Computed values

1. KBaSb [P31m], V_K⁰ defect, 27-atom cell: r2SCAN mean radial shift ⟨Δr⟩ of the defect's first neighbours (negative if inward) -0.085 angstrom, largest displacement of a host atom 0.250 angstrom
2. La6In2Al [P31m], neutral Al-on-In antisite, 27-atom cell: PBEsol mean radial shift ⟨Δr⟩ of the defect's first neighbours (negative if inward) -0.057 angstrom, largest displacement of a host atom 0.081 angstrom